{"formula": "monoclinic Te8TiWZr2", "sg": "C2/m, #12", "case": "isolated sheet, N = 2 layers", "xc": "optB86b-vdW", "work function [eV]": 4.93}
{"formula": "trigonal Cu7Ni2 (10-10)", "sg": "P-31m, #162", "case": "film thickness 15.0 Å", "xc": "HSE06 hybrid DFT", "work function [eV]": 4.21}
{"formula": "tetragonal AlCuGa (100)", "sg": "P4/nmm, #129", "case": "film thickness 10.2 Å", "xc": "r2SCAN+D3(BJ)", "remark": "doubtful", "work function [eV]": 4.57}
{"formula": "Ta4Mo", "sg": "I4/m", "case": "(100) surface, 14.6 Å film", "xc": "HSE06 hybrid DFT", "work function [eV]": 4.05}
{"formula": "tetragonal Ag3La4Pd (110)", "sg": "P4/mmm, #123", "case": "film thickness 13.2 Å", "xc": "DFT (PBEsol)", "work function [eV]": 2.85}
{"formula": "rhombohedral AlPd2Sr (11-20)", "sg": "R-3m, #166", "case": "film thickness 8.7 Å", "xc": "optB88-vdW", "work function [eV]": 3.72}
{"formula": "tetragonal MoNb3W4 (110)", "sg": "P4mm, #99", "case": "film thickness 11.2 Å", "xc": "r2SCAN meta-GGA", "work function [eV]": 4.63}
{"formula": "orthorhombic NbRbS3 (010)", "sg": "Cmc2_1, #36", "case": "film thickness 18.2 Å", "xc": "r2SCAN meta-GGA", "work function [eV]": 4.67}
{"formula": "Pd4PtRh", "case": "thin film exposing the (001) face, around 13 Å in thickness, indices relative to the ordered structure's axes, outermost Pd exchanged for Ni", "xc": "DFT (PBEsol)", "work function [eV]": 4.91}
{"formula": "tetragonal TiW2 (100)", "sg": "I4/mmm, #139", "case": "film thickness 11.0 Å", "xc": "r2SCAN meta-GGA", "work function [eV]": 3.92}
{"formula": "tetragonal Cu5Pd4 (100)", "sg": "I4/mmm, #139", "case": "film thickness 8.0 Å", "xc": "r2SCAN+D3(BJ)", "work function [eV]": 4.60}
{"formula": "orthorhombic Au2Cu (010)", "sg": "Pnma, #62", "case": "film thickness 4.0 Å", "xc": "r2SCAN meta-GGA", "remark": "doubtful", "work function [eV]": 5.10}
{"formula": "hexagonal CeSn (10-10)", "sg": "P6_3/mmc, #194", "case": "film thickness 15.1 Å", "xc": "HSE06 hybrid DFT", "work function [eV]": 4.28}
{"formula": "tetragonal GaInIr2 (110)", "sg": "P4/mmm, #123", "case": "film thickness 6.3 Å", "xc": "r2SCAN meta-GGA", "work function [eV]": 4.73}
{"formula": "Fe2CoPt3", "sg": "P2/m", "case": "(110) surface, 9.2 Å film", "xc": "r2SCAN meta-GGA", "work function [eV]": 4.74}
{"formula": "LaNiGeN", "sg": "P4/nmm", "case": "(100) surface, 3.8 Å film", "xc": "HSE06 hybrid DFT", "work function [eV]": 2.80}